DFT results

Ti3Ir2NiAl3 intermetallic (P-62m), gallium-on-aluminum substitution, substituted fraction x = 1/9
functional: DFT-PBEsol
D(E) averaged from about 0.4 eV below to about 0.4 eV above EF: 0.495 states/eV per atom

Ti4VCrN6 (C2/m)
functional: DFT-HSE06
D(E) averaged from about 0.4 eV below to about 0.4 eV above EF: 0.276 states/eV per atom
spin polarization ratio near the Fermi energy: -6.46 %
maximum spin magnetic moment on a single atom: 2.524 μB

FrLiZnPo2 (I-4m2), bismuth-on-polonium substitution, substituted fraction x = 1/10
functional: DFT (LDA)
M_tot per cell: 1 μB
maximum spin magnetic moment on a single atom: 0.354 μB

strontium yttrium gold selenide SrYAuSe3 (P2_1/m), (010) face, 8.2 Å thick
functional: optB88-vdW
remark: doubtful: it includes the strain energy of another functional's geometry
surface energy γ: 0.67 J m-2

FeIr4ZnGa2 intermetallic (P4/mmm)
functional: DFT-PBEsol
lattice parameter a: 4.241 Å
unit-cell edge length c: 5.989 Å

Ag3In5Sn (Cm)
functional: DFT-r2SCAN
D(E) averaged from about 0.4 eV below to about 0.4 eV above EF: 0.377 states/eV per atom

W2TiSiC4 (P3m1)
functional: WC
remark: doubtful: the average over energy may be far from the value at the Fermi level itself, and can even change the other way
D(E) averaged from about 0.4 eV below to about 0.4 eV above EF: 0.419 states/eV per atom

Ag2CuVTe4 (P-42m), neutral Cu vacancy, 32-atom cell, from the pure elements
functional: r2SCAN-L
remark: doubtful: it includes the strain energy of another functional's geometry
E_f: 0.64 eV

thallium nickel oxide TlNi3O6 (C2/m), (010) face, 4.2 Å thick
functional: r2SCAN+rVV10
WF: 6.00 eV

La2Co2B3C (P1)
functional: DFT-r2SCAN
density: 6.238 g cm⁻³
⟨dNN⟩: 1.974 Å
lattice parameter a: 3.988 Å
b-axis length: 4.035 Å
unit-cell edge length c: 7.440 Å
mean shortest distance from C to any other atom: 1.484 Å

YbNi2B2C (I4/mmm), (100) surface, 5.2 Å film
functional: DFT-r2SCAN
⟨dNN⟩: 1.819 Å
slab thickness between the outermost nuclei: 3.716 Å
minimum nearest-neighbour distance: 1.442 Å

iron nitride Fe3N2 (Pnma)
functional: PET-OMat-S (machine-learned potential)
mean atomic volume: 8.7 Å3/atom

HfTi4C2N3 (C2/m)
functional: PET-OMAD-S (machine-learned potential)
isotropic shear modulus μ (Hill approximation): 176.2 GPa
VRH Young's modulus: 428.0 GPa
Voigt-Reuss-Hill Poisson ratio ν_VRH: 0.214
polycrystalline longitudinal sound velocity: 8.187 km/s
polycrystalline transverse sound velocity: 4.938 km/s
Debye temperature from elastic wave velocities: 754.0 K

GaAl2P2As (I-4m2)
functional: DFT-PBEsol
ΔEf: -0.47 eV/atom

strontium gallium silicide SrGaSi (I4_1md), yttrium-on-strontium substitution, substituted fraction x = 1/10
functional: PET-OMat-S (machine-learned potential)
substitutional energy: -0.53 eV

Co2AgSn4 (R-3m)
functional: HISS
D(E) averaged from about 0.2 eV below to about 0.2 eV above EF: 0.364 states/eV per atom

IrZnIn2 intermetallic (P6_3/mmc), (11-20) face, 11.1 Å thick
functional: BEEF-vdW
calculated energy gap: 0.00 eV

LaYRu2Si2 (P4mm), Zr substituting for Y, 1 in 4
functional: DFT-HSE06
remark: doubtful: it includes the strain energy of another functional's geometry
substitutional energy: 0.42 eV

indium gallium phosphide In2Ga5P7 (Cm), tin-on-indium substitution (site 2 of 2), substituted fraction x = 1/4
functional: DFT-r2SCAN
lattice parameter a: 13.11 Å
b-axis length: 3.942 Å
unit-cell edge length c: 11.90 Å
doped-site bond distance d_avg, averaged over the 4 nearest neighbours: 2.568 Å
change in average atomic volume: 0.655 %

yttrium germanide Y5Ge3 (P6_3/mcm), gallium-on-germanium substitution, substituted fraction x = 1/12
functional: DFT-r2SCAN
D(E) averaged from about 0.4 eV below to about 0.4 eV above EF: 0.523 states/eV per atom

lanthanum molybdenum oxide La2MoO6 (I4_1/acd), vanadium-on-molybdenum substitution, substituted fraction x = 1/4
functional: DFT-PBEsol
substitutional energy: 0.73 eV

niobium telluride Nb2Te (P4/nmm), neutral antisite niobium on the tellurium sublattice, 24-atom supercell, Te-rich conditions
functional: r2SCAN+D3(BJ)-ATM
E_f: 3.11 eV

Hf3Zr2N5 (Cm), neutral Zr vacancy (site 1 of 2), 30-atom cell
functional: optB86b-vdW
D(E) averaged from about 0.4 eV below to about 0.4 eV above EF: 0.316 states/eV per atom

silver phosphide Ag8P (I4/mmm), (100) face, 8.6 Å thick
functional: DFT-PBEsol
WF: 4.51 eV

K2Cu3Ge5O14 (P-1), In substituting for Ge (site 3 of 3), 1 in 5
functional: DFT-r2SCAN
M_tot per cell: 2 μB
maximum spin magnetic moment on a single atom: 0.643 μB

In3PSb2(11-20) (P-3m1), 4.0 Å thick
functional: DFT-r2SCAN
D(E) averaged from about 0.2 eV below to about 0.2 eV above EF: 0.075 states/eV per atom

V2O3F3 (P1), niobium-on-vanadium substitution (site 1 of 4), substituted fraction x = 1/12
functional: HSE03
remark: doubtful
calculated largest energy gap near the Fermi level: 2.752 eV

copper platinum antimonide CuPtSb (F-43m), (110) face, 12.9 Å thick
functional: DFT-r2SCAN
calculated energy gap: 0.00 eV

thallium copper bismuth chloride TlCuBiCl6 (C2)
functional: DFT (LDA)
remark: doubtful: the gap is so narrow that the bands may be inverted
electron effective mass m*: 1.58 m_e

Sr3Co2O4Cl2(101) (I4/mmm), 7.6 Å thick
functional: DFT-r2SCAN
surface energy γ: 0.80 J m-2

LaYFe2CSi2 (Cm)
functional: PET-OMat-S (machine-learned potential)
ΔEf: -0.64 eV/atom

PdAu2Zn6 intermetallic (C2/m)
functional: PET-OMAD-S (machine-learned potential)
ΔEf: -0.29 eV/atom